First-principles data

V5Mo (space group P-3m1)
functional: PBEsol
incompressibility: 211 GPa

monoclinic AgCuSe6 (space group C2/m, #12)
functional: BEEF-vdW
remark: doubtful: it includes the strain energy of another functional's geometry
E_form: 0.04 eV per atom

trigonal Zr2VS2Se4 (space group P3m1, #156)
functional: HSE06+D3(BJ)
remark: doubtful: it includes the strain energy of another functional's geometry
E_form: -1.37 eV per atom

Y2SnTe4 (space group P-1), P-1 order
functional: HSE06
atomic volume: 34.9 Å³ per atom

triclinic C9H8BrNO2 (space group P-1, #2), P = 8 GPa
functional: HSE06+D3
remark: doubtful
conduction-band effective mass: 2.86 m₀

tetragonal ZrNbW4Cr2N4 (space group I4mm, #107), uniaxial [001] strain of -1.2%
functional: r2SCAN
average lateral strain: 0.258 %

triclinic C10H2F4O2S (space group P-1, #2), P = 2 GPa
functional: HSE06+D3(BJ)
calculated E_g (direct): 4.397 eV

MgNbVO6 (space group Cm)
functional: PBEsol
remark: doubtful
conduction-band effective mass: 2.10 m₀